When S on the O site in Na₄Pt₃TiO₈ (C2/m) (most favourable growth environment for this defect, position 4i, (x, y, z) = (0.18, 0, 0.75)) is calculated with r²SCAN with HSE06 band edges, the defect formation energy at mid-gap is 4.13 eV.